DFT results

Nb₂In₄Al (P4/mbm), slab: large by r2SCAN meta-GGA (remark: +1.09 eV on another face) => E_ads(H) − E_ads(N) (r2SCAN) 0.70 eV
Ta₅N₆ (P6₃/mcm) by r2SCAN meta-GGA (remark: +0.65 eV on another face) => E_ads(H) − E_ads(N) (r2SCAN) 0.22 eV